Calculated properties

r2SCAN meta-GGA gives RuAuF₆ in R3̄, No. 148 an in-plane electron effective mass m*ab of 2.6 m_0 and an electron mass parallel to the c-axis of 2.2 m_0.
r2SCAN+rVV10 predicts that SiSCl in P1̄, No. 2 has a me* at 4° from a of 0.29 m_0, an electron effective mass at 5° from the c axis of 1.1 m_0 and a conduction-band effective mass 4° off the ac-plane normal of 5.3 m_0.
r2SCAN+rVV10 gives C₁₀H₇F₃N₂O₂S in P1̄, No. 2 a me* at 2° from a of 6.9 m_0 and an electron effective mass at 12° from the c axis of 40 m_0.
r2SCAN meta-GGA gives SrSbF₅ in Pbcm, No. 57 an electron mass parallel to the c-axis of 0.66 m_0, a conduction-band effective mass along a of 0.78 m_0 and a me* along b of 0.80 m_0.
r2SCAN meta-GGA predicts that Zr₂ON₂ in P1, No. 1 has an electron effective mass at 6° from [011] of 0.67 m_0, an electron effective mass at 2° from [110] of 0.75 m_0 and an electron effective mass at 6° from [101] of 0.82 m_0.
r2SCAN+U predicts that PuVO3 in P-1 has an electron mass parallel to the c-axis of 4.3 m_0.
r2SCAN+rVV10 predicts that Cr₂Tl₂TeSe₆ in C2/m, No. 12 has an electron effective mass at 13° from the c axis of 0.34 m_0, an electron effective mass m* along a direction tilted 13° from the reciprocal axis a* of 0.52 m_0 and a me* along b of 0.59 m_0.
r2SCAN meta-GGA predicts that PbMoO3(SeO3) in P-1 has an electron effective mass at 3° from the b axis of 0.75 m_0 and a me* at 3° from a of 1.4 m_0.
r2SCAN meta-GGA predicts that CaGeIrO₅ in C2/c, No. 15 has an electron mass parallel to the c-axis of 0.17 m_0, a me* along b of 9.6 m_0 and an electron effective mass perpendicular to the bc plane of 13 m_0.
r2SCAN+rVV10 gives ZrHg₃Se₂Br₆ in P2₁/c, No. 14 a conduction-band effective mass at 15° from the normal to the (001) plane of 0.76 m_0, a me* along b of 0.97 m_0 and a me* at 15° from a of 1.5 m_0.
r2SCAN+U predicts that Li2V(CO3)2 in P21/c has an electron effective mass m* along a direction tilted 18° from the reciprocal axis a* of 2.5 m_0, a me* along b of 4.7 m_0 and an electron effective mass at 18° from the c axis of 5.3 m_0.
r2SCAN meta-GGA predicts that MoDyB₄ in Pbam, No. 55 has a conduction-band effective mass along a of 0.44 m_0, an electron mass parallel to the c-axis of 0.45 m_0 and a me* along b of 0.91 m_0.
r2SCAN meta-GGA predicts that ErHP₄O₁₂ in P2₁/c, No. 14 has an electron effective mass at 8° from the c axis of 0.57 m_0 and an electron mass transverse to that direction of 0.54 m_0.
r2SCAN+U gives Ti₅Cr₅La₈Ca₂O₃₀ in P1̄, No. 2 a me* at 13° from a of 1.3 m_0 and a conduction-band effective mass 14° off the ac-plane normal of 2.0 m_0.
r2SCAN meta-GGA gives Cu₂YKO₄ in P4/mmm, No. 123 an in-plane electron effective mass m*ab of 0.57 m_0 and an electron mass parallel to the c-axis of 14 m_0.
r2SCAN meta-GGA predicts that YBS₃O₁₂ in C2/c, No. 15 has a me* along b of 8.1 m_0, a conduction-band effective mass at 2° from the normal to the (001) plane of 8.8 m_0 and a me* at 2° from a of 16 m_0.
r2SCAN meta-GGA predicts that RbMnSe₂O₈ in P1̄, No. 2 has an electron effective mass at 5° from [11̄0] of 11 m_0 and an electron effective mass at 17° from [110] of 47 m_0.
r2SCAN meta-GGA gives SiO₂ (silica) in C2/m, No. 12 a conduction-band effective mass at 3° from the normal to the (001) plane of 0.62 m_0 and an electron mass transverse to that direction of 0.67 m_0.
r2SCAN meta-GGA gives BaFr₂P₂O₆ in R3̄m, No. 166 an in-plane electron effective mass m*ab of 0.51 m_0 and an electron mass parallel to the c-axis of 0.46 m_0.
r2SCAN meta-GGA gives Nd₂GeO₅ in P2₁/c, No. 14 a conduction-band effective mass at 18° from the normal to the (001) plane of 0.42 m_0, a me* along b of 0.49 m_0 and a me* at 18° from a of 0.52 m_0.
r2SCAN+rVV10 gives CsInIBr in Pm a me* at 8° from a of 0.41 m_0, a me* along b of 0.75 m_0 and a conduction-band effective mass at 8° from the normal to the (001) plane of 1.0 m_0.
r2SCAN meta-GGA predicts that VHgAgO₄ in C2, No. 5 has an electron effective mass at 7° from the c axis of 0.91 m_0, a me* along b of 1.6 m_0 and an electron effective mass m* along a direction tilted 7° from the reciprocal axis a* of 3.0 m_0.
r2SCAN meta-GGA gives changoite (Na₂Zn(SO₄)₂·4H₂O) an electron effective mass at 13° from the c axis of 0.51 m_0, a me* along b of 0.53 m_0 and an electron effective mass m* along a direction tilted 13° from the reciprocal axis a* of 0.54 m_0.
r2SCAN+rVV10 predicts that NaTl3Np3S8 in R-3m has an in-plane electron effective mass m*ab of 4.1 m_0 and an electron mass parallel to the c-axis of 22 m_0.
r2SCAN+U+rVV10 predicts that Cr₂O₂ClF in Pmm2, No. 25 has a me* along b of 0.78 m_0, a conduction-band effective mass along a of 7.2 m_0 and an electron mass parallel to the c-axis of 32 m_0.
r2SCAN+rVV10 gives ZrLa₃Cs₃Se₈ in R3̄m, No. 166 an in-plane electron effective mass m*ab of 0.60 m_0 and an electron mass parallel to the c-axis of 1.4 m_0.
r2SCAN+rVV10 predicts that C₇H₆ClNO in P2₁/c, No. 14 has an electron effective mass perpendicular to the bc plane of 4.5 m_0, a me* along b of 31 m_0 and an electron mass parallel to the c-axis of 36 m_0.
r2SCAN meta-GGA gives La₅C₂Cl₉ in P1̄, No. 2 an electron effective mass at 15° from the c axis of 1.5 m_0, a me* at 13° from a of 2.8 m_0 and a conduction-band effective mass 15° off the ac-plane normal of 4.0 m_0.
r2SCAN meta-GGA predicts that TaKCl₂F₄ in P4₂/mcm, No. 132 has an in-plane electron effective mass m*ab of 11 m_0 and an electron mass parallel to the c-axis of 27 m_0.
r2SCAN+rVV10 gives C₈H₉I₃O₂Te in P1̄, No. 2 an electron effective mass at 18° from the c axis of 0.70 m_0, a conduction-band effective mass 15° off the ac-plane normal of 3.6 m_0 and a me* at 22° from a of 20 m_0.
r2SCAN+rVV10 predicts that CeK₃Sb₂Te₆ in C2/m, No. 12 has a me* along b of 3.2 m_0 and a conduction-band effective mass along a of 3.3 m_0.
r2SCAN+rVV10 predicts that Bi₅LaO₉ in Cm, No. 8 has a me* along b of 0.78 m_0, an electron mass parallel to the c-axis of 0.87 m_0 and an electron effective mass perpendicular to the bc plane of 44 m_0.